Co3Cu4Al in P3m1, #156 was studied in EAM (force field), where its Voigt–Reuss–Hill shear modulus equals 39.94 GPa, its VRH-averaged elastic modulus E equals 106.0 GPa, its elastic stiffness coefficient c11 equals 164.8 GPa, its elastic stiffness coefficient c12 equals 89.22 GPa, its elastic stiffness coefficient c13 equals 52.24 GPa and its elastic stiffness coefficient c33 equals 198.6 GPa.
In the lab, MgBr2 (P-3m1) shows a band gap of 8.2 eV. Within HSE06@PBE, MgBr2 in R-3m is found to have a calculated minimum direct energy gap of 5.574 eV.
HfWO5 in Pm, #6 (+1.5% biaxial strain in (100), no Poisson relaxation) was studied in DFT-PBE, where its calculated bandgap energy equals 0.40 eV.
Within GFN1-xTB (tight binding), B2PN in P-4m2, #115 is found to have a calculated minimum direct energy gap of 3.319 eV.